Ba1 Hf2 O6 Sr1 in #123 was studied in PBEsol0, where its calculated band gap equals 5.8 eV.

Cr2 Cu9 Sb3 in #6 was studied in DFT (PBE), where its lattice constant a equals 4.967 Å, its lattice constant b equals 4.386 Å, its lattice constant c equals 9.872 Å and its β of the conventional cell equals 104.4 °.

Within HSE06@PBE, Ge3 Si5 in #6 is found to have a calculated band gap of 1.0 eV.

B2 AuMg was studied in DFT (PBE), where its density of states within about 0.2 eV of the Fermi level equals 0.280 states/eV per atom, its mean Fermi velocity equals 12.98 10⁵ m/s, its shear modulus (Hill average) equals 30.35 GPa, its Young's modulus (Hill average) equals 81.06 GPa, its elastic constant C11 equals 101.1 GPa and its elastic constant C12 equals 72.59 GPa.

Mg1 O2 Zn1 in #123 (under biaxial strain of +3% in the (001) plane) was studied in DFT (PBE), where its lattice constant a equals 3.131 Å, its lattice constant c equals 4.182 Å, its density equals 4.927 g/cm³, its mean distance to the nearest neighbour equals 2.091 Å, its shortest distance from Mg to its first shell of neighbours equals 2.091 Å and its longest distance from Mg to its first shell of neighbours equals 2.214 Å.

Within PET-OMat-S (machine-learned potential), As1 Au1 Cu2 S4 in #111 (remark: without LO-TO splitting) is found to have a highest zone-center phonon frequency of 303 cm-1.

N3 Sc2 Y1 in #139 (+1.6% biaxial strain in (001), no Poisson relaxation) was studied in PET-OMat-S (machine-learned potential), where its energy relative to the unstrained cell equals 8.170 meV/atom and its mean in-plane stress, positive in tension equals 6.180 GPa.

CsCl-type YAu was studied in r2SCAN meta-GGA (remark: without LO-TO splitting), where its highest zone-center phonon frequency equals 100 cm-1.